At the PBEsol level, MoPd2(100) (Cmcm, No. 63) (8.2 Å film) shows a computed band gap of 0.0 eV. According to PBEsol, TiIn7As5Sb3 (Cm, No. 8) (far pair) (remark: doubtful: the moment doesn't fit the electron count, so bands are partly filled on this k-mesh) has a computed gap between filled and empty levels of 0.000 eV.